DFT results

We ran DFT-r2SCAN on the (101) surface of La2O2Te (space group I4/mmm) (ending in half a plane of Te over O) and found that its surface energy is 0.86 J m⁻².

When Rb₂Cu(H₂P₂O₇)₂·2H₂O(001) (space group P-1) (outermost layer O, subsurface H) is calculated with DFT-r2SCAN, the surface energy is 0.15 J m⁻².

We ran r²SCAN+rVV10 on the (10-1) surface of ZrTe3 (space group P21/m) (ending in Te over 2 Te) and found that its surface energy is 0.33 J m⁻².

When TiNbSn(021) (space group Cmcm) (outermost layer Sn, subsurface Nb) is calculated with DFT-r2SCAN, the surface energy is 2.05 J m⁻².

When Sr₃Zn₃Al(20-1) (space group C2/m) (outermost layer Sr, subsurface 2 Sr) is calculated with DFT-r2SCAN, the surface energy is 0.42 J m⁻².

We ran DFT-r2SCAN on calcium titanate-type MgAl₂O₄(130) (outermost layer MgO, subsurface 2 O) and found that its surface energy is 1.31 J m⁻². Experiment gives MgAl2O4 (spinel, Fd-3m) a mean surface energy of 1.8 J/m² (surface enthalpy, average over faces, derived indirectly, oxide melt solution calorimetry).

When the (100) surface of InTe2Se (space group P21/m) (ending in TeSe over Te) is calculated with r²SCAN+rVV10, the surface energy is 0.35 J m⁻².

We ran r²SCAN+rVV10 on the (11-20) surface of Ho7PtI12 (space group R-3) (ending in I over I) and found that its surface energy is 0.26 J m⁻².

When defect chalcopyrite ZnAl₂Se₄(100) (outermost layer a half-occupied layer of Se, subsurface ZnAl₂) is calculated with DFT-r2SCAN, the surface energy is 0.56 J m⁻².

We ran r²SCAN+rVV10 on Sc₃AsTe₃(30-31) (space group P6₃/m) (outermost layer a half-occupied layer of Te, subsurface a half-occupied layer of Te and ScAs) and found that its surface energy is 0.66 J m⁻².

When Y₄Co₄Ga(010) (space group C2/m) (outermost layer Y₄Co₄Ga, subsurface Y₄Co₄Ga) is calculated with DFT-r2SCAN, the surface energy is 1.43 J m⁻².

We ran DFT-r2SCAN on NbAs₂(001) (space group C2/m) (outermost layer As, subsurface Nb) and found that its surface energy is 1.56 J m⁻².